DFT results

At the HISS level, the (110) surface of Cu2CdSiS2Se2 (Fmm2) (8.3 Å film) shows an ionization energy of 6.53 eV. According to DFT (PBEsol), the α-AgVO3(001) surface (film thickness 7.9 Å) has an ionization energy of 6.96 eV. According to r²SCAN+D3(BJ)-ATM, the (11-20) surface of MgCd2Zn2Se5 (R3m) (4.1 Å film) has an ionization energy of 6.11 eV. According to DFT (PBEsol), the In2GaAlTe4(100) surface (C2) (film thickness 17.6 Å) has an ionization energy of 4.87 eV. At the HSE06 hybrid DFT level, the BaNiSi(001) surface (Cmce) (film thickness 3.8 Å) (remark: doubtful: this k-mesh is coarse for a metal) shows an ionization energy of 4.61 eV. At the HSE06 hybrid DFT level, the HgZnS2(010) surface (Cm) (film thickness 7.9 Å) shows an ionization energy of 6.44 eV. At the r2SCAN meta-GGA level, the RbCa2Cl5(100) surface (Immm) (film thickness 10.5 Å) shows an ionization energy of 6.57 eV. According to r2SCAN meta-GGA, the Pb4SnTe5(100) surface (Immm) (film thickness 6.8 Å) has an ionization energy of 4.34 eV. When GaTe (C2/m) is measured, the ionisation energy is 4.95 eV. At the DFT-LDA level, a sheet of monoclinic GaTe (C2/m) (2 layers) shows an ionization energy of 4.94 eV. According to HSEsol, a (001)-oriented surface of celestine (SrSO4) (Pnma) (film thickness 10.3 Å) has an ionization energy of 8.22 eV. At the r²SCAN+rVV10 level, the (110) surface of NaCdAs (F-43m) (9.2 Å film) shows an ionization energy of 3.73 eV. At the HSE06 hybrid DFT level, the AgCuAl2S4(100) surface (I-42m) (film thickness 8.0 Å) shows an ionization energy of 6.64 eV.